Computed values

1. bare Cu2O(111), surface Cu atom (bonded to O, and to Cl of the adsorbate; 0.8 Å below the adsorbate-free surface's top heavy atom; one of 2 alike) beside reacted Si2Cl6 (split into Cl4Si2 (on Cu and O) and 2 × Cl (on Cu)), coverage 0.81 per nm²: r²SCAN on r²SCAN+rVV10 geometries (remark: another termination may be more stable; the surface is metastable, as it has a lower form; other products may be lower) atoms-in-molecules (AIM) charge on Cu in the ground state 0.51 e, final-state Bader charge of Cu, including the core-hole charge 1.07 e, CLS_max − CLS_min for Cu 2p3/2 over like atoms (initial state) 0.42 eV
2. alpha-Al2O3 in R-3c, Zn on Al's site next to interstitial Cu, charge 0, atom: Cu with 6 O at 2.00 to 2.14 Å and 2 Al at 2.17 to 2.31 Å, part of the defect: DFT-r2SCAN QTAIM atomic charge of Cu in the ground state 0.54 e
3. bare Cu(111), surface Cu atom (bonded to 9 Cu, and to In of the adsorbate; level with the adsorbate-free surface's top heavy atom; one of 3 alike) beside intact adsorbed InCp, coverage 1.14 per nm²: r²SCAN on r²SCAN+rVV10 geometries atoms-in-molecules (AIM) charge on Cu in the ground state -0.07 e, final-state Bader charge of Cu, including the core-hole charge 0.42 e